[DD-RSH-CAM] Cd₃Zn₃S₂Se₄ in P3m1, #156, neutral vacancy on the sulfur sublattice (next to 4 Cd), supercell size: 48 atoms: calculated widest gap near the Fermi level = 2.266 eV, calculated gap between filled and empty levels = 2.266 eV
[r2SCAN] Pb₅Se₅S in C2/m, #12: volume = 30 Å³/atom
[r2SCAN] PtNi₂Sn₄ in R3̄m, #166: lattice constant a = 4.159 Å, lattice constant c = 26.79 Å
[r2SCAN] Sr3Au3Al2 in P21/m, Ag substituting for Au (8-fold site), 1 in 12: density of states within about 0.4 eV of the Fermi level = 0.553 states/eV per atom
[r2SCAN+rVV10] TiFe₄Zn in F4̄3m, #216, neutral antisite titanium on the iron sublattice, supercell size: 24 atoms (remark: doubtful): density of states within about 0.4 eV of the Fermi level = 0.743 states/eV per atom, spin polarisation near the Fermi level = -37.71 %, net spin moment of the cell = 24.86 μB, largest spin moment on one atom = 2.375 μB
[r2SCAN] Cd₆S₄SeTe in P3m1, #156, neutral vacancy on the cadmium sublattice (site 1 of 6), supercell size: 36 atoms: mean outward shift of the defect site's first shell of neighbours = -0.042 Å, largest shift of a host atom = 0.292 Å
[HISS] Cs2SrMnBr6 in P-3m1, (10-10) surface, 20.0 Å film: electron affinity = 1.5 eV
[HSE06] Hg₄BeSTe₄ in Cm, #8 (remark: doubtful: the k-mesh, or the interpolation on it, may be too coarse): volume = 31 Å³/atom
[r2SCAN+SOC] HfTi₂Al₄(101) slab in I4/mmm, #139, 16.6 Å thick film: density of states within about 0.2 eV of the Fermi level = 0.792 states/eV per atom
[PBEsol+SOC] hexagonal Gd₂O₃ in P3̄m1, #164: magnetic moment = 2.8 μB/atom
[r2SCAN] ZnAl₂O₄ spinel in Fd3̄m, #227, cadmium-for-aluminum substitution, 1/16 substitution: net spin moment of the cell = 1 μB, largest spin moment on one atom = 0.118 μB
[PET-OMAD-S (machine-learned potential)] La₃AuZn₂ in P4/mmm, #123 (remark: doubtful: it relaxed to a cell whose proportions differ from the given one's by over 8%): shear modulus (Hill average) = 13.58 GPa, Young's modulus (Hill average) = 37.61 GPa, elastic constant C11 = 70.96 GPa, elastic constant C12 = 61.97 GPa, elastic constant C13 = 47.63 GPa, elastic constant C33 = 54.19 GPa
[HSE12s] Ba2AgO4 in I4/mmm, (001) surface, 6.4 Å film: work function = 3.8 eV
[r2SCAN] TaMo8 in I4/mmm, W substituting for Mo (next to 6 Mo and 2 Ta), 1 in 24: density of states within about 0.4 eV of the Fermi level = 0.531 states/eV per atom
[HSE06] Ti₃RhZn₂ in P4mm, #99: density of states within about 0.2 eV of the Fermi level = 0.412 states/eV per atom
[HSE06] Sn4Sb3Te in Cmmm, Se substituting for Te, 1 in 4: substitution energy = -0.1 eV